Computed values

At the r2SCAN meta-GGA level, SrPd4In2 [I4/mcm] shows an interband imaginary permittivity ε″ at 3 eV of 8.5 and an interband imaginary permittivity ε″ at 5 eV of 4.3.

According to r2SCAN meta-GGA, Pd4AuZn5 [P4/mmm] has a Fermi-level DOS projected onto Pd 4d orbitals (per eV per Pd atom) of 0.13, a Fermi-level DOS projected onto Au 5d orbitals (per eV per Au atom) of 0.079 and a Fermi-level DOS projected onto Zn 3d orbitals (per eV per Zn atom) of 0.006.